Compound, Space group, System, Functional, Remark, Result
ZnSiN2 (11-20) surface, R3m, slab thickness = 6.1 Å, PBEsol, -, ionization potential 5.69 eV
L11 PtCu, R-3m, "(10-10) surface, 6.3 Å film", SevenNet-0 (machine-learned potential), -, surface energy γ 1.78 J/m^2
Ti2Ru3RhAl2, P4/mmm, -, PBEsol, -, unit-cell edge length a 3.035 Å; c 11.99 Å
fluorite-type CoSi2 (110) surface, Fm-3m, slab thickness = 9.4 Å, RPBE, doubtful: it includes the strain energy of another functional's geometry, surface energy γ 1.62 J/m^2
hexagonal GaN (10-10) surface, -, slab thickness = 5.6 Å, MACE-MPA-0 (machine-learned potential), -, surface energy γ 1.38 J/m^2
PtPdZn2 (001) surface, Cmcm, slab thickness = 4.0 Å, PBE, doubtful: it includes the strain energy of another functional's geometry, surface energy γ 1.30 J/m^2
Sn2Ge2SSe3, Pm, -, rev-vdW-DF2, -, direction-averaged hole mass mh (harmonic mean) 0.257 m_e
MgCdGe2P4, I-4, -, PBE, -, me* 0.12 m_e